| Crystal | Space group | System | Method | Remark | Result |
|---|---|---|---|---|---|
| NaH3N3C3O3Cl | R3m | -2.25% biaxial strain in the (0001) plane | HSE | - | computed smallest valence-to-conduction band gap at the same k-point 6.585 eV |
| SrSnO3 | Cmcm | - | SevenNet-0 (machine-learned potential) | without LO-TO splitting | highest-frequency Γ mode without LO–TO splitting 593 cm⁻¹ |